Pd2Au in C2/c, (001) surface, 6.9 Å film by r2SCAN meta-GGA → work function 5.4 eV
ScAsSe in I4/mmm by r2SCAN meta-GGA → calculated E_LUMO − E_HOMO 0.000 eV